Simulation summary

According to r2SCAN, the tetragonal AgAl2(112) surface (I4/mcm, no. 140) has a surface energy of 0.70 J m-2.
According to r2SCAN, the triclinic Hf15TaC8N8(010) surface (P1, no. 1) has a surface energy of 2.36 J m-2.